First-principles data

## Al3Zr [I4/mmm], D023 structure
r2SCAN + defect scattering theory results
remark: not checked against measurements; this defect holds the excess only above a site fraction of about 1e-12 at 400 °C
residual resistivity per at.% of excess Zr (dilute limit, with Zr on Al's site as the compensating defect, at the 4e Al site): 27.7 μΩ cm